Simulation summary

## monoclinic HfSSe2 (P2_1/m, monoclinic)
HSE06 results
calculated band gap Eg: 0.81 eV

## tetragonal AlInMgTe4 (I-4, tetragonal)
r2SCAN+rVV10 results
E_f: -0.64 eV per atom